α-Al2O3(0001), hydroxylated, 15.3 bridging OH groups/nm², reaction O-H* + ZnEt2 → O-ZnEt* + C2H6 (first ligand exchange), 1.37 nm² cell | RPBE//r²SCAN+rVV10 (remark: not checked against measurements) | adsorption energy before reaction, E(adsorbed) − E(separated) 0.49 eV | net reaction energy including product desorption, from separated reactants to separated products -0.87 eV | reaction energy from separated reactants to adsorbed products, before desorption -0.70 eV | product desorption energy -0.17 eV
α-cristobalite SiO2(101) with 4.9 single silanols per nm², ordered monolayer of the silanetriol C12H12O3Si (O-H* + R-Si(OH)3 → O-Si(OH)2R* + H2O, R = biphenyl-4-yl), 4.9 molecules per nm², 2 per cell | rev-vdW-DF2 (remark: the silanes aren't cross-linked; includes a rearrangement of the surface) | mean number of adsorbate–substrate bonds 1 per molecule | average Si–O bond length (molecule–surface) 1.67 Å
InGaZnO4 in the amorphous phase, O atom (bonded to 2 In and 1 Ga; 3.92 Å from the defect) at an O vacancy holding two H (charge 0; as two H on metals; the missing O was bonded to 3 In and 1 Zn; nearest metals In at 1.8 Å, Zn at 2.0 Å, In at 2.2 Å, In at 2.6 Å and Ga at 3.5 Å) | DFT (r2SCAN) (remark: such values missed their lab check; a learned potential made the glass; includes a lasting rearrangement of the glass) | ¹⁷O quadrupole coupling constant (C_Q) 5.77 MHz | asymmetry parameter of the nuclear quadrupole interaction 0.42
a-In–Ga–Zn–O with cation ratio In:Ga:Zn = 3:2:1, In atom (bonded to 5 O; to 6 O without the defect; 2.25 Å from the defect) at an O vacancy (charge 0; the missing O was bonded to 2 In and 1 Ga; nearest metals In at 1.8 Å, In at 2.3 Å, Ga at 2.6 Å, Ga at 3.0 Å and Ga at 3.3 Å) | DFT (r2SCAN) (remark: such values missed their lab check, which had only other elements; a learned potential made the glass; it may ionize in a larger cell) | indium-115 quadrupolar coupling C_Q -193 MHz | asymmetry parameter of the nuclear quadrupole interaction 0.63
CH3F on Si-terminated RhSi(011) in the MnP structure, indexed with b < a < c | rev-vdW-DF2 | change in zero-point vibrational energy (ZPVE) upon adsorption 0.02 eV | net charge of the adsorbed species by Bader analysis -0.03 e | change in work function due to adsorption of one adsorbate per 1.58 nm² -0.35 eV | highest harmonic vibrational frequency of the adsorbate 3072 cm-1
pair of neutral Br and Cs atoms in vacuum, lowest electronic state found, relative to the separate atoms | scalar-relativistic MP2 (remark: not checked against measurements) | energy relative to the separated atoms at R = 0.7 Å 957.2 eV | energy relative to the separated atoms at R = 0.8 Å 583.0 eV | energy relative to the separated atoms at R = 0.9 Å 370.2 eV | energy relative to the separated atoms at R = 1 Å 245.9 eV | energy relative to the separated atoms at R = 1.1 Å 168.6 eV | energy relative to the separated atoms at R = 1.2 Å 117.4 eV
bare Ir(111), surface Ir atom (bonded to 9 Ir, and to Cl of the adsorbate; level with the adsorbate-free surface's top heavy atom; one of 6 alike) beside the adsorbed product of the step SiH2Cl* → SiH2* + Cl* (earlier: SiH2Cl2 dissociates at its bond to Cl), coverage 0.98 per nm² | r²SCAN+rVV10 (remark: one H had left the Si atom beforehand, which the equation doesn't show; the product may have lower forms) | d_min(Ir–Ir) 2.64 Å | d_max(Ir–Ir) 2.77 Å | substrate–adsorbate bond distance d(Ir–Cl) 2.51 Å
a-In–Ga–Zn–O with cation ratio In:Ga:Zn = 10:1:1, Zn atom (neighbours O at 1.89, 1.96, 1.97 and 1.98 Å; nearest metal In at 2.91 Å), defect-free, quenched sample 3 | HSE06 ΔSCF on r²SCAN geometries (remark: not checked against measurements; a learned potential made the glass) | Zn 2p binding energy relative to the average for zinc in the defect-free film 0.00 eV
a-Si3N4 with 4.3 NH2/nm² and 4.3 NH/nm², tricarbonyl(trimethylenemethane)ruthenium adsorbed on a full inhibitor layer of dichlorodimethylsilane (bound by SiMe2Cl2 + H* → SiC2H6Cl* + HCl; 2.6 per nm²), 1.16 nm² cell | transition-state theory on HSE06-D3(BJ)//r²SCAN+rVV10 (remark: not checked against measurements; one patch of a glass that a learned potential made; the slab has a lower form; with estimated vibrations) | lg(k_des/s⁻¹), molecular desorption, T = 150 °C 11.9
saddle point for the gas-phase WO2Cl2 + Si2H6 → WH(O)2Cl + SiH3SiH2Cl ligand-exchange reaction, singlet path | ωB97X-D3(BJ) | forming Si–Cl bond length 2.40 Å | Mayer bond order of the developing silicon–chlorine bond 0.58
a-In–Ga–Zn–O with cation ratio In:Ga:Zn = 5:1:3, Ga atom (neighbours O at 1.82, 1.86 and 1.87 Å; nearest metal Zn at 2.63 Å; 1.84 Å from the defect) with the most spin in its sphere at an O vacancy (charge +1; the missing O was bonded to 2 In, 1 Ga and 1 Zn; nearest metals Ga at 1.8 Å, Zn at 2.0 Å, In at 2.5 Å, In at 3.0 Å and Ga at 3.5 Å) | HSE06 on r²SCAN geometries (remark: a learned potential made the glass; this form is never the stable one in HSE06) | local s spin magnetization inside the PAW sphere 0.076 electrons | p-orbital spin population in the atom's PAW sphere 0.118 electrons | d-orbital spin population in the atom's PAW sphere 0.010 electrons
gaseous MoO2Cl2(SMe2), name: dichloro(dimethyl sulfide)dioxomolybdenum | r²SCAN-D4//ωB97X-D3(BJ) (remark: not checked against measurements) | vertical ionization potential 9.67 eV | first adiabatic ionization energy (cation relaxes to a rearranged structure) 8.54 eV | electron affinity at the fixed neutral geometry 1.48 eV | electron affinity (adiabatic) 2.10 eV | anion VDE 2.32 eV